DFT results

compound & symmetry & system & functional & remark & result \\
\hline
amorphous Ta2O5 with 4.7 OH per nm², carrying the product of O-H* + Ru(dmbd)(CO)3 → O-Ru(CO)3(dmbd·H)* & - & reaction Ru(CO)3(dmbd·H)* + H2 → RuH(CO)3* + dmbd·H2, 1.27 nm² cell, gas at 10 Pa & transition-state theory on optB88-vdW//r2SCAN+rVV10 & not checked against measurements; a higher saddle may lie on the way; one patch of a glass that a learned potential made; the precursor's own reaction is doubtful; the slab has a lower form & Arrhenius activation energy of the surface reaction starting from the adsorbed state at 250 °C 0.79 eV; log10 of the first-order rate constant for reaction of the adsorbed species, in s⁻¹, at 250 °C 3.0; decadic logarithm of the reverse reaction rate constant, k in s⁻¹, at 250 °C 6.0; lg of the reactive collision probability at the surface at 250 °C -9.0 \\
gas-phase dissociation TeMe(SiH3)⁻ (in loosely held pieces) → Te(SiH3)⁻ + CH3 & - & - & ωB97M-V//ωB97X-D3(BJ) & not checked against measurements & reaction energy for dissociation at 0 K 0.05 eV \\
a Si dangling bond (backed by two O and one Si) near the interface of SiO2 on Si0.75Ge0.25(110) strained to Si & - & 1.4 Å into the amorphous SiO2 from interface 1, total charge 0, reaction: Si• + NH3 → Si-NH2 + H & LC-ωPBE & one path at one site in one model; the released atom ends up bonded, not free; an end point may not be fully relaxed; the path dips below its end; not checked against measurements & reaction energy (negative = exothermic) -0.38 eV \\
InGaZnO$_{4}$ in the amorphous phase & - & O atom (bonded to 2 Ga and 1 Zn; 2.94 Å from the defect) at interstitial H (charge +1; as a hydroxyl; nearest metals In at 2.4 Å, In at 2.6 Å, Ga at 2.9 Å, In at 3.0 Å and Ga at 3.1 Å) & HSE06 on r2SCAN geometries & such values missed their lab check; a learned potential made the glass & oxygen-17 quadrupolar coupling C_Q 6.08 MHz \\
YF$_{3}$ (bulk) & Pnma & etch reaction YF3(s) + TMEDA(g) → YF3(TMEDA)(g) (TMEDA = tetramethylethylenediamine) & RPBE//r2SCAN+rVV10 & only r2SCAN+rVV10 has a lab check's verdict & total reaction energy per atom removed 1.11 eV \\
F⁻ production by DEA to gas-phase RhF$_{2}$(NH$_{2}$) with RhF(NH$_{2}$) as the neutral fragment & - & - & r2SCAN-D4//ωB97X-D3(BJ) & not checked against measurements; a ground state's spin is unsure & thermochemical reaction threshold ΔE(0 K) 0.56 eV \\
amorphous In-Ga-Zn oxide (In:Ga:Zn = 2:1:2) & - & O atom (bonded to 3 Zn; 3.94 Å from the defect) at interstitial H (charge +1; as a hydroxyl; nearest metals In at 2.5 Å, Ga at 2.7 Å, In at 2.7 Å, In at 2.9 Å and Ga at 2.9 Å) & r²SCAN & not checked against measurements; a learned potential made the glass; without the cell's charged background, about 0.2 eV higher per unit of positive charge; with the core hole its sign may differ & initial-state O 1s binding energy relative to the average for oxygen in the defect-free film 0.29 eV; initial-state O 1s core-level shift (CLS) from the same atom's binding energy in the pristine structure 0.19 eV \\
amorphous InGaZnO_x (In/Ga/Zn molar ratio 5/1/3) & - & O atom (bonded to 2 In, 1 Ga and 1 Zn; 3.47 Å from the defect) at an O vacancy holding one H (charge -1; as H on metal; the missing O was bonded to 2 In, 1 Ga and 1 Zn; nearest metals Ga at 2.0 Å, In at 2.2 Å, In at 2.2 Å, Zn at 2.3 Å and In at 3.4 Å) & LAK on r2SCAN geometries & such values missed their lab check; a learned potential made the glass; it may ionize in a larger cell; metals trap two of the electrons, and in HSE06 such forms are almost never as stable as charge +1 & oxygen-17 quadrupolar coupling C_Q 3.23 MHz \\
Ga$_{2}$O$_{3}$ in the amorphous phase & - & Ga atom (neighbours O at 1.88, 1.88, 1.96 and 2.34 Å; H at 1.55 Å; nearest metal Ga at 2.99 Å; 1.55 Å from the defect) at an O vacancy holding one H (charge 0; as H on metal; the missing O was bonded to 3 Ga; nearest metals Ga at 1.7 Å, Ga at 1.9 Å, Ga at 2.5 Å, Ga at 3.3 Å and Ga at 3.3 Å) & HSE06 on r2SCAN geometries & not checked against measurements; a learned potential made the glass; this method's Ga and In couplings were 30 to 70% too small in two measured radicals; the isotropic part lacks core polarization; this form is never the stable one in HSE06 & ⁶⁹Ga isotropic HFC constant 321 MHz; ⁶⁹Ga hyperfine tensor principal component with the smallest absolute value 307 MHz; ⁶⁹Ga hyperfine principal value (intermediate in magnitude) 307 MHz; largest-magnitude principal component of the gallium-69 hyperfine interaction 348 MHz \\
Si(100)-(2×1), with one H on each dimer atom & - & bis(cyclopentadienyl)dimethylhafnium adsorbed, 1.18 nm² cell, gas at 10 Pa & transition-state theory on HSE06-D3(BJ)//r2SCAN+rVV10 & not checked against measurements & lg θ$_{eq}$ for molecular adsorption at 250 °C, with no reactions considered -7.7 \\
aqueous-phase Si–C bond cleavage by H2O in a Si(CH$_{3}$)$_{3}$-CH$_{3}$ cluster model of low-k organosilicate glass & - & 3 further explicit waters, in pure water, an alternative to the lowest path found, direct path with no adduct & ωB97M-V/SMD//B3LYP-D4 & this method missed its lab check & free energy of activation ΔG$_{act}$ (25 °C, max. rise from reactants or any prior minimum) 232.4 kJ mol⁻¹ \\
hexagonal GaN & - & gallium self-interstitial, net spin 0 μB at charge +3 and 1 μB at charge +2 & r²SCAN & - & ΔQ (+3/+2) 2.78 amu^½ Å; largest single-atom relaxation between charge states +3 and +2 0.16 Å \\
InClI → InI + Cl (gas phase) & - & - & ωB97M-V//ωB97X-D3(BJ) & not checked against measurements & bond dissociation energy (BDE) at 0 K 2.05 eV \\
Al,F-codoped t-Hf$_{0.5}$Zr$_{0.5}$O$_{2}$ (P42/nmc) with 3.12% Al on the cation sublattice and 1.56% F on the anion sublattice & - & stress-free, one quasi-random Zr16Hf15AlO63F cell & HSE06 on r2SCAN+rVV10 geometries & the same calculation in r2SCAN+rVV10 missed its lab check & energy relative to the polar orthorhombic Pca2_1 phase 40.1 meV per formula unit \\
(-111) face of bare monoclinic HfO$_{2}$ & - & ordered monolayer of the phosphonic acid C6H6F9O3P (R-PO(OH)2 → RPO3H* + H*, R = 1H,1H,2H,2H-perfluorohexyl, H* on a surface anion), 2.29 molecules per nm², 1 per cell & r2SCAN+rVV10 on rev-vdW-DF2 geometries & not checked against measurements; protons moved, so the layer isn't quite the equation's product & grafting energy per molecule from the vapour onto the ungrafted surface (favourable when negative) -4.56 eV \\
gas-phase EI fragmentation SbO$_{2}$Cl + e⁻ → [SbO$_{2}$]⁺ + Cl + 2e⁻ & - & - & B2GP-PLYP-D3(BJ)//ωB97X-D3(BJ) & not checked against measurements; a ground state's spin is unsure & thermochemical reaction threshold ΔE(0 K) 12.85 eV \\
a-Si$_{3}$N$_{4}$ surface bearing 4.3 NH$_{2}$ groups and 4.3 NH groups per nm² & - & reaction N-H* + SiH(NMe2)3 → N-SiH(NMe2)2* + HNMe2 (SiH(NMe2)3 = tris(dimethylamino)silane), 1.16 nm² cell, gas at 10 Pa & transition-state theory on HSE06-D3(BJ)//r2SCAN+rVV10 & r2SCAN+rVV10 missed its lab check on sticking probabilities; its edge-sharing tetrahedra may be unusually reactive; one patch of a glass that a learned potential made; the adsorbed and transition states count from slightly different forms of the surface; the slab has a lower form & Arrhenius activation energy of the surface reaction starting from the adsorbed state at 250 °C 1.23 eV; log10 of the first-order rate constant for reaction of the adsorbed species, in s⁻¹, at 250 °C -0.4 \\
Rh adatom on Cu(2 ML)/Rh(111), pseudomorphic & - & - & RPBE & not checked against measurements; the added element's arrangement is assumed & activation energy for adatom hopping along the easiest direction 0.045 eV \\
amorphous In-Ga-Zn oxide (In:Ga:Zn = 1:1:2) & - & O atom (bonded to 1 Ga and 2 Zn; 1.91 Å from the defect) at interstitial H (charge -1; as a hydroxyl; nearest metals Zn at 2.3 Å, In at 2.5 Å, In at 2.8 Å, Zn at 2.8 Å and Ga at 3.1 Å) & HSE06 on r2SCAN geometries & such values missed their lab check; a learned potential made the glass; it may ionize in a larger cell; metals trap two of the electrons, and in HSE06 such forms are almost never as stable as charge +1; includes a lasting rearrangement of the glass & oxygen-17 quadrupolar coupling C_Q 3.65 MHz \\
the gas-phase dissociative ionization e⁻ + Si(O)H → SiH⁺ + O + 2 e⁻ & - & - & r2SCAN-D4//ωB97X-D3(BJ) & not checked against measurements & thermochemical reaction threshold ΔE(0 K) 14.43 eV \\
the reaction HCl* → Cl* + H* on Mo(321) & - & - & optB88-vdW//rev-vdW-DF2 & the same calculation in rev-vdW-DF2 missed its lab check; no saddle, as the path falls straight to the products & energy barrier of the proposed pathway from the adsorbed reactant 0.00 eV; E$_{max}$(proposed path) − E(gas-phase reactant) -0.41 eV \\
gaseous BF(NH2)2⁺ & - & doublet, cation of: diaminofluoroborane & ωB97X-D3(BJ) & - & d(B–F) 1.313 Å; central atom–ligand distance d(B–N) 1.430 Å; θ(F–B–N) 122 degrees; ∠N–B–N 116 degrees \\
an isolated pair of neutral Ge and Ta atoms & - & lowest electronic state found, relative to the separate atoms & scalar-relativistic ωB97M-V & not checked against measurements; lacks spin-orbit coupling, which matters here & interatomic potential at 1.6 Å 11.02 eV; interatomic potential at 1.8 Å 2.617 eV; interatomic potential at 2 Å -0.849 eV; interatomic potential at 2.2 Å -1.903 eV \\
Br in place of one Ir atom 2.2 Å below the Ir(111) surface & - & - & r2SCAN+rVV10 on rescaled rev-vdW-DF2 geometries & the same calculation in rev-vdW-DF2 missed its lab check on pure metals & substitution energy ΔE$_{sub}$ (Br source: HBr gas minus 0.5 H$_{2}$, Ir sink: solid Ir) 4.78 eV; energy of segregation from the corresponding site 4.4 Å deep to this site (negative if favorable) -0.44 eV \\
zinc-blende SiGe & F-43m & interstitial Zn, an ordered alloy, net spin 1 μB at charge +1 and 0 μB at charge 0 & r²SCAN & such energies were too low in their lab check & vertical transition energy for radiative electron capture, initial charge state +1 0.50 eV; E$_{opt}$ (vertical), electron photoionization to the conduction band from charge 0 0.54 eV; vertical luminescence energy for valence-band hole capture, initial defect charge 0 0.23 eV; vertical photoionisation energy for hole release from charge state +1 0.27 eV \\
amorphous In-Ga-Zn oxide (In:Ga:Zn = 2:3:1) & - & In atom (bonded to 6 O; 3.26 Å from the defect) at interstitial H (charge -1; as a hydroxyl; nearest metals Ga at 2.5 Å, In at 2.5 Å, Ga at 2.6 Å, Ga at 3.0 Å and Ga at 3.0 Å) & r²SCAN & not checked against measurements; a learned potential made the glass; it may ionize in a larger cell; metals trap two of the electrons, and in HSE06 such forms are almost never as stable as charge +1; without the cell's charged background, about 0.2 eV higher per unit of positive charge; with the core hole its sign may differ & initial-state In 1s binding energy relative to the average for indium in the defect-free film -0.48 eV; initial-state In 1s core-level shift (CLS) from the same atom's binding energy in the pristine structure 0.02 eV \\
gas-phase dissociative electron attachment e⁻ + InMe2(iBu) → InMe(iBu) + CH3⁻ & - & - & r2SCAN-D4//ωB97X-D3(BJ) & not checked against measurements & thermochemical reaction threshold ΔE(0 K) 2.56 eV \\
CaAu2 & Imma & r2SCAN structure, axes a < b < c & r2SCAN + Boltzmann transport with a constant mean free path & this method missed its lab check & effective carrier density derived from the magnitude of the averaged Hall coefficient at 295 K 1.63 ×10²² cm⁻³; μ$_{Hall}$/ℓ (T = 295 K, MFP ℓ in nm) 2.43 cm2/V·s \\
an extra Rb atom in amorphous SiO2 & - & charge +1, Fermi level at mid-gap, mean over cells' lowest sites & HSE06 on r2SCAN geometries & not checked against measurements; a learned potential made the glass & E$_{sol}$ (ref. free Rb atom) -3.28 eV \\
layered hexagonal (held flat) GaN with Gd on 8.33% of the cation sites & - & clamped to the wurtzite phase's (0001) plane at +2% biaxial strain, one quasi-random Ga44Gd4N48 cell & PBEsol & the same calculation in HSE06 missed its lab check; 4f levels left out & calculated band-gap energy (counting any defect levels) 1.46 eV \\
non-crystalline SiO$_{2}$ with 4.1 surface OH groups per square nanometer & - & RuO4 adsorbed, 1.45 nm² cell, gas at 10 Pa & transition-state theory on HSE06-D3(BJ)//r2SCAN+rVV10 & not checked against measurements; one patch of a glass that a learned potential made; the slab has a lower form & lg θ$_{eq}$ for molecular adsorption at 250 °C, with no reactions considered -5.4 \\
monoclinic ZrO$_{2}$ & - & chromium at the zirconium position, net spin 3 μB at charge -1 and 4 μB at charge -2 & r²SCAN & such energies were too low in their lab check & E$_{opt}$ (vertical), electron photoionization to the conduction band from charge -2 2.22 eV \\